WC run on Ti2CN (P-3m1) finished: calculated VBM–CBM gap = 0.00 eV